Computed values

a-InGaZnO4 at a low density of 5.24 g/cm³, O atom (of those within 4 Å) whose 1s level changes most at an O vacancy holding one H (charge -1; with two electrons trapped on metals)
functional: HSE06 on r2SCAN geometries
remark: such values missed their lab check; a learned potential made the glass; some sites may ionize in a larger cell; some sites include a lasting rearrangement of the glass; most sites are probably less stable than at charge +1
average absolute ¹⁷O quadrupole coupling constant C_Q for the 3 sites where O is bonded to 1 In and 2 Ga: 4.52 MHz
size of the quadrupole coupling C_Q of ¹⁷O (mean over the 4 sites where it's bonded to 1 In, 1 Ga and 1 Zn): 4.97 MHz